First-principles data

reaction Ru(cymene)(chd)* + O* → Ru(cymene)* + cyclo[CH(O)CH2CH2CHCHCH]* on Ru(0001), chd: 1,3-cyclohexadiene, cymene: p-cymene by optB88-vdW//rev-vdW-DF2 (remark: this method puts whole depositions too far uphill) -> reaction energy (each species adsorbed separately) -1.72 eV
amorphous ZrO2, reaction Zr-O + NH3 → Zr-NH2 + H-O of one molecule with one Zr-O bond, mean over 3 typical bonds by PBE0-D3(BJ) on r²SCAN+rVV10 geometries (remark: the same calculation in r2SCAN+rVV10 missed its lab check on reaction energies; a learned potential made the glass; the search is unsure in glasses with a metal; at some sites the attacked bond doesn't fully break; at some sites it includes a lasting rearrangement of the glass) -> reaction energy (from the free gas and the empty glass, negative if favourable) 1.60 eV
amorphous SiO2 with 4.1 OH per nm², reaction [C5H9O2]* + Hf(NMe2)4 → NMe2* + [C5H9O2]Hf(NMe2)3 (Hf(NMe2)4 = tetrakis(dimethylamido)hafnium) at a full inhibitor layer of pivalic acid (bound by tBuCOOH + OH* → C5H9O2* + H2O; 2.8 per nm²), less one molecule per cell,, 1.45 nm² cell by rev-vdW-DF2//r²SCAN+rVV10 (remark: not checked against measurements; one patch of a glass that a learned potential made; the separated products may be too high; the slab has a lower form) -> reaction energy (from the separated reactants to the separated products) -0.63 eV
the reaction Al(CH3CH(CH2)CH3)3I* → Al(CH3CH(CH2)CH3)2I* + CH3CH(CH2)CH3* on Al-terminated Al3Ta(110) by r²SCAN+rVV10//rev-vdW-DF2 (remark: this method puts whole depositions too far uphill) -> reaction energy (each species adsorbed separately) -0.49 eV
amorphous Si3N4 with 4.3 NH2 and 4.3 NH per nm², carrying the product of Ru(dmbd)(CO)3 → Ru(dmbd)(CO)2* + CO, reaction Ru(dmbd)(CO)2* + H2 → Ru(dmbd)(CO)(H2)* + CO (with the co-reactant's H-H bond parted), 1.16 nm² periodic slab model by optB88-vdW//r²SCAN+rVV10 (remark: not checked against measurements; its edge-sharing tetrahedra may be unusually reactive; one patch of a glass that a learned potential made; the slab has a lower form) -> reaction energy (from the separated reactants to the adsorbed products) 1.34 eV, reaction energy (from the separated reactants to the separated products) 1.41 eV, desorption energy of the gaseous product 0.07 eV
reaction Mo(CH3C(CH2)(CH3)N)((CH3)3CN)Cl2* → Mo((CH3)3CN)Cl2* + CH3C(CH2)(CH3)N* on Mo(110) by optB88-vdW//rev-vdW-DF2 (remark: this method puts whole depositions too far uphill; a bond is so stretched that an adsorbate may be little more than its pieces) -> reaction energy (each species adsorbed separately) -0.04 eV
OC(O)C(O)CC(O)O* fragmentation step giving CC(O)C(O)O* + CO2* on an Cu(111) slab by RPBE//rev-vdW-DF2 (remark: not checked against measurements) -> reaction energy (each species adsorbed separately) -0.57 eV
CH3CHCH(a) → CH2CHCH(a) + H(a) on the Si-terminated (10-12) face of TaSi2 by RPBE//rev-vdW-DF2 (remark: not checked against measurements) -> reaction energy (each species adsorbed separately) 0.23 eV